Calculated properties

1. F⁻-induced Si-O bond rupture with NH₄⁺ present in the Si(OSiH₃)(OH)F-OSiH₃ cluster model of SiO₂ in aqueous media, 3 extra explicit H2O, [preassociated etchant] = 1 M, associative mechanism: r2SCAN-D4/SMD//B3LYP-D4 (remark: this method missed its lab check) Δ‡G at 25 °C (greatest increase from the reactants or any preceding local minimum) 62.3 kJ mol⁻¹, log₁₀(k_TST/s⁻¹) per bond (25 °C, [preassociated etchant] = 1 M) 1.9
2. luzonite-type Ga₀.₇₅Al₀.₂₅As, Rh_Al defect, alloy with ordered site occupancies: DD-RSH-CAM (remark: less sure for a partly filled d or f shell; a lower state may be missing; a charge may not be stable) (+/0) charge transition level above the VBM 0.55 eV, (+/0) charge transition level below the CBM 1.34 eV, (0/−) charge transition level above the VBM 0.60 eV, (0/−) charge transition level below the CBM 1.29 eV
3. α-quartz GeO₂ (space group P3₁21), Y_Ge–Y_Ge center, charge -1, spin 1/2, about C1 symmetry, nucleus: O with 1 Ge at 1.81 Å, with the most spin: r2SCAN on HSE06 geometries (remark: this charge is never the stable one) ¹⁷O NQCC -13.6 MHz, Voronoi spin population of the atom 0.867 electrons
4. free-standing (11-20) film of hexagonal La₂O₃, space group P-3m1, 8 cation layers thick, reference cell for hkl: 3.9 × 3.9 × 6.1 Å, adsorbate loading per face: 4 H₂O per 41 Å²: r2SCAN+rVV10 (remark: not checked against measurements; some molecules are loosely bound and turn easily; sensitive to the arrangement of H) mean Bader charge of the cations in cation layer 1 from the higher-vacuum-level face 2.16 e, mean Bader charge of the cations in cation layer 2 from the higher-vacuum-level face 2.10 e, mean Bader charge of the cations in cation layer 3 from the higher-vacuum-level face 2.08 e, mean Bader charge of the cations in cation layer 4 from the higher-vacuum-level face 2.08 e, mean Bader charge of the cations in cation layer 5 from the higher-vacuum-level face 2.08 e, mean Bader charge of the cations in cation layer 6 from the higher-vacuum-level face 2.08 e
5. bare Ru(0001), band of the up-and-down vibration of H bonded to three Ru (one mode per cell) at the reacting site before the step C5H5* + H* → CpH (earlier: CpH dissociates at a bond to H), 1.0 nm² cell: DFT-PBEsol (remark: not checked against measurements) IR intensity per cell with the field normal to the surface 0.0 km/mol
6. α-cristobalite SiO2(101) with 4.9 single silanols per nm², band of the bend of OH bonded to Al (mixed with the symmetric Al-O stretch of OH bonded to Al; skeletal bend at Al bonded to four O; the higher in wavenumber of 2 such; one mode per cell) at the reacting site before the step Al-O-H* + HfCl4 → Al-O-HfCl3* + HCl (earlier: AlMe3 monomer binds at O-H and loses Me as CH4, then H2O replaces the grafted group's Me with OH, releasing CH4 (twice)), 1.6 nm² cell: r2SCAN+rVV10 (remark: not checked against measurements; less sure, as it couples to atoms that were held) IR intensity per cell with the field normal to the surface 15 km/mol
7. rutile (TiO₂), Ni_Ti defect, q = -2, S = 1, near-D2h (mmm) point group: DFT-HSE06 summed spin population Σρ(Ni) 1.73 electrons, summed spin population Σρ(O) 0.20 electrons, summed spin population Σρ(Ti) 0.07 electrons
8. 3C-GaP, Vac_P–Cd_Ga center, net charge -2 e: DFT-r2SCAN (remark: such values missed their lab check, which had only other elements; one k-point can split like atoms by about 0.3 eV) initial-state Ga 2p core-level binding energy shift relative to the pristine crystal, averaged over 2 atoms at 4.1 Å from the defect center (lower value of 2 inequivalent site types at that distance) -0.72 eV, initial-state Ga 2p core-level binding energy shift relative to the pristine crystal, averaged over 2 atoms at 4.1 Å from the defect center (higher value of 2 inequivalent site types at that distance) -0.64 eV, P 2p binding energy shift relative to defect-free bulk in the initial-state approximation (single atom 4.3 Å from the defect centre) -0.49 eV, mean initial-state P 2p binding energy shift of 2 atoms at 4.6 Å from the defect centre, relative to the pristine crystal -0.49 eV
9. bare GaN (10-10) substrate, C atom (in C2H7Si; bonded to 3 H and Si; one of 2 alike) of reacted SiHMe3 (split into C2H7Si (on N) and CH3 (on Ga)), coverage = 1.01/nm2: r2SCAN ΔSCF on r2SCAN+rVV10 geometries (remark: not checked against measurements; other products may be lower) core-level C 1s binding-energy shift (relative to C bonded to 3 H and Si in gaseous SiHMe3) -0.64 eV, initial-state part of the C 1s shift (relative to C bonded to 3 H and Si in gaseous SiHMe3) 0.80 eV, final-state (screening) part of the C 1s shift (relative to C bonded to 3 H and Si in gaseous SiHMe3) -1.44 eV
10. ferroelectric LiNbO₃, Ni_Nb defect: DD-RSH-CAM (remark: a further charge may be stable; the carriers may be the host's own; a charge may not be stable; this method missed its lab check) highest stable charge state 3 e
11. amorphous Ga-Zn oxide (Ga:Zn = 2:1), O atom (bonded to 3 Ga; 2.84 Å from the defect) at an O vacancy (charge +2; the missing O was bonded to 2 Ga and 1 Zn; nearest metals Zn at 1.9 Å, Ga at 2.5 Å, Ga at 2.8 Å, Ga at 2.8 Å and Ga at 3.2 Å): LAK on r2SCAN geometries (remark: such values missed their lab check; a learned potential made the glass) ¹⁷O QCC (C_Q) 5.70 MHz
12. Y interstitial in a-LaAlO₃, in charge state +3, mean value across supercells: PBEsol on r2SCAN geometries (remark: not checked against measurements; a learned potential made the glass) activation barrier for moving 10 Å from the ground-state site 3.25 eV
13. w-Al₀.₆₇Sc₀.₃₃N(0001) capacitor (Mo(110) electrodes, shorted, V = 0), 8 cation planes thick, ordered alloy with zigzag chains of the rarer cation, bcc Mo strained to fit the film, single domain, with 1/3 O added for each outermost cation at its top interface, polarized toward the top interface: PBEsol on r2SCAN+rVV10 geometries (remark: not checked against measurements; an interface reacted; includes any change in the interface's reconstruction) energy relative to the stoichiometric interface (O₂ reference at 0 K, uncorrected) -4.30 eV per O added
14. 4H-SiC (space group P6₃mc), Ti_Si–Ga_Si center, 4H polytype, charge 0, spin 1/2, on the hexagonal site of Si and the quasi-cubic site of Si, about Cs symmetry, nucleus: Ti with 4 C at 1.97 to 2.01 Å, part of the defect, 3.7 Å from the atom with the most spin: DD-PBE0 on HSE06 geometries (remark: not checked against measurements; probably depends on the cell's size) ⁴⁷Ti quadrupolar coupling constant 15.1 MHz
15. W deposition on an W(110) substrate by thermal ALD with sequential exposures to WCl₅ and then (CH₃)₂NNH₂, doses: 10 Pa for 2 s then 100 Pa for 10 s, with 5 s purges: a mean-field microkinetic model on optB88-vdW//rev-vdW-DF2 (worse than guessing on published processes) (remark: this model missed its lab check; saturation is unsure, as dense layers rebuild the surface; no growth of W; that may be false, as this functional puts deposition too far uphill) net W gain per ALD cycle at a substrate temperature of 100 °C 0.00 atoms/nm²
16. baddeleyite (ZrO₂), Sc_Zr–C_O center, charge 0, spin 1/2, on the O site with 3 Zr at a mean 2.09 Å, about C1 symmetry, nucleus: Sc with 6 O at 2.07 to 2.26 Å and 1 C at 2.30 Å, part of the defect, 2.3 Å from the atom with the most spin: r2SCAN on HSE06 geometries (remark: this charge is never the stable one) Voronoi spin population of the atom 0.044 electrons
17. hydroxylated m-HfO₂(-111) slab with 2.3 singly coordinated and 2.3 bridge-bonded OH groups per nm² of surface, surface O atom (bonded to 3 Hf, and to V of the adsorbate; 1.4 Å below the adsorbate-free surface's top heavy atom) beside the adsorbed product of the step O-H* + VO(OiPr)3 → O-VO(OiPr)2* + iPrOH, coverage = 0.76/nm2: r2SCAN on r2SCAN+rVV10 geometries (remark: the product may have lower forms) ground-state partial charge on O from Bader analysis -1.33 e, Bader charge of O with the core hole (hole charge included) -0.82 e
18. elementary step (CH₃)₃CNH₂* → CH₃C(CH₂)(CH₃)NH₂* + H* on NH-covered Ir(111) with 7.8 preadsorbed NH per nm², surface cell area 1.03 nm²: harmonic transition-state theory on optB88-vdW//rev-vdW-DF2 (remark: the same calculation in rev-vdW-DF2 missed its lab check on clean surfaces' barriers; the layer has a lower arrangement that the search missed; the barrier may be too high, as the path starts above the reactants' lowest state; the layer rearranges into a higher form than its reference, and a lower one may exist; may be too fast, as any rise to the separated fragments isn't counted) log10(k_1/s⁻¹), forward step, T = 200 °C -5.1, log10(k_1/s⁻¹), forward step, T = 300 °C -2.1, log10(k_1/s⁻¹), forward step, T = 400 °C 0.0, log₁₀ of the reaction probability per gas-surface collision at 300 °C, without blocking by the layer -12.6
19. wurtzite AlN, Au_Al defect, charge +1, spin 3/2, about C3v symmetry, nucleus: N with 4 Al at 1.89 to 1.93 Å, 3.07 Å from the atom with the most spin: DD-PBE0 on HSE06 geometries isotropic ¹⁴N hfcc 1.25 MHz, ¹⁴N dipolar HFCC A_dip (A∥ = A_iso + 2A_dip) 0.46 MHz, ¹⁴N quadrupole coupling constant e²qQ/h 0.18 MHz, Voronoi spin population of the atom 0.034 electrons
20. amorphous In-Ga oxide (In:Ga = 1:2), Ga atom (neighbours O at 1.87, 1.88 and 1.95 Å; H at 2.19 Å; nearest metal Ga at 2.72 Å; 1.77 Å from the defect) with the most spin in its sphere at an O vacancy holding one H (charge 0; as H on metal; the missing O was bonded to 2 In and 2 Ga; nearest metals Ga at 1.8 Å, In at 2.0 Å, In at 2.3 Å, Ga at 2.5 Å and Ga at 3.7 Å): LAK on r2SCAN geometries (remark: not checked against measurements; a learned potential made the glass; it may ionize in a larger cell; the isotropic part lacks core polarization; this form is never the stable one in HSE06) isotropic hyperfine coupling a_iso of gallium-69 3986 MHz, ⁶⁹Ga principal hyperfine coupling (smallest in magnitude) 3907 MHz, ⁶⁹Ga hyperfine coupling A_yy (intermediate-magnitude principal value) 3909 MHz, ⁶⁹Ga hyperfine coupling A_zz (largest-magnitude principal value) 4142 MHz
21. rutile SnO₂ (space group P4₂/mnm), C_O defect, overall spin moment 1 μB when the defect charge is +5, 0 μB when it is +4, metastable arrangement when it is +5: DFT-r2SCAN (remark: it has rearranged away from the named sites; one charge is never the lowest (negative U); the same atoms are lower as another defect; an unsure charge correction; one charge would lose its carrier to a band; such values missed their lab check) effective phonon frequency ħΩ for charge state +5 in the +5/+4 configuration coordinate diagram 23 meV, E(q = +4, R_eq of q = +5) − E(q = +4, R_eq of q = +4) 1.13 eV, S (q = +4, from the q = +5 geometry) 32, effective phonon frequency ħΩ for charge state +4 in the +5/+4 configuration coordinate diagram 29 meV, spectral width of the emission at T = 0 K (e⁻ capture, initial q = +5) 0.38 eV
22. bixbyite Y₂O₃ exposing an adsorbate-free (111) plane, C atom (in C2H5O; bonded to 2 H, O and C) of reacted EtOH (split into C2H5O (on Y) and H (on O)), coverage = 0.52/nm2: PBEsol ΔSCF on r2SCAN+rVV10 geometries (remark: not checked against measurements; other products may be lower) C 1s BE shift vs. the C bonded to C, O and 2 H in ethanol vapour -1.12 eV
23. Hf₀.₅Zr₀.₅O₂, tetragonal, S.G. P42/nmc, cation sites 12.5% La and 6.25% Mo, stress-free, Hf₁₃Zr₁₃La₄Mo₂O₆₄ SQS supercell, one configuration: DFT (LDA) (remark: the same calculation in r2SCAN+rVV10 missed its lab check; the tetragonal cell is distorted, and is tetragonal only on average) ⟨ε^S⟩, static relative permittivity 39.1, smallest principal component of the clamped static dielectric tensor 27.2, intermediate principal value of the clamped static dielectric tensor 41.9, largest principal static ε_r at constant strain 48.1
24. amorphous In-Ga-Zn oxide (In:Ga:Zn = 1:1:2), O atom (bonded to 2 In and 1 Ga; 3.75 Å from the defect) at an O vacancy with one H 4.3 Å away (charge -1; as H on metal; the missing O was bonded to 2 In and 2 Zn; the metals nearest to the vacant site are In at 1.7 Å, Zn at 1.9 Å, Zn at 2.0 Å, Zn at 2.6 Å and Zn at 3.3 Å): DFT-r2SCAN (remark: such values missed their lab check; a learned potential made the glass; it may ionize in a larger cell; metals trap two of the electrons, and in HSE06 such forms are almost never as stable as charge +1; includes a lasting rearrangement of the glass) ¹⁷O QCC (C_Q) 3.60 MHz, electric-field-gradient (EFG) asymmetry η 0.56